{"formula": "Ba2SrIrSe6", "sg": "No. 225", "xc": "MS2", "remark": "doubtful: a missing or small moment may come from starting with too little spin, or none", "density of states within about 0.2 eV of the Fermi level [states/eV per atom]": 1.401}
{"formula": "Ne", "sg": "No. 229", "case": "+3% biaxial strain in the (001) plane", "xc": "PET-MAD-S 1.6+D3(BJ) (machine-learned potential)", "energy relative to the unstrained cell [meV/atom]": 0.057, "mean in-plane stress, positive in tension [GPa]": 0.040}
{"formula": "Ga7N5P2", "sg": "No. 119", "xc": "mBEEF", "density of states within about 0.4 eV of the Fermi level [states/eV per atom]": 0.063}
{"formula": "Sn4Ta4TeSe3", "sg": "No. 107", "xc": "TASK", "theoretical band gap [eV]": 0.00}
{"formula": "Mg2CdZnTe4", "sg": "No. 121", "xc": "DFT-PBEsol", "hole mass (harmonic mean over directions) [m_e]": 0.286}
{"formula": "SnMoS2Te2", "sg": "No. 187", "xc": "rev-vdW-DF2", "volume [Å³ per atom]": 23.6}
{"formula": "zinc blende MgSe", "xc": "HISS+SOC", "theoretical band gap [eV]": 3.93, "observed": "band gap = 4.05 eV (zinc blende, 300 K)"}
{"formula": "SrCaNI", "sg": "No. 166", "xc": "DFT-PBEsol", "elastic constant C33 [GPa]": 91.88, "elastic constant C44 [GPa]": 27.29, "Poisson's ratio (Hill average)": 0.248, "longitudinal speed of sound in a polycrystal [km/s]": 4.453, "transverse speed of sound in a polycrystal [km/s]": 2.578, "elastic Debye temperature [K]": 295.0}
{"formula": "BaSrPbF6", "sg": "No. 44", "case": "-2% uniaxial strain along [100]", "xc": "DFT-HSE06", "lattice constant a [Å]": 4.158, "lattice constant b [Å]": 6.027, "lattice constant c [Å]": 12.77, "density [g/cm³]": 5.669, "mean distance to the nearest neighbour [Å]": 2.549, "shortest distance from Sr to its first shell of neighbours [Å]": 2.535}
{"formula": "Hf5Zn4Al", "sg": "No. 123", "xc": "DFT-PBEsol", "bulk modulus [GPa]": 125}
{"formula": "Ca4AgTiN2", "sg": "No. 38", "xc": "DFT-PBEsol", "magnetic moment [μB per atom]": 0.38}
{"formula": "Cs3SO4Cl", "sg": "P-43m", "xc": "r²SCAN+rVV10", "volume [Å³ per atom]": 27.3}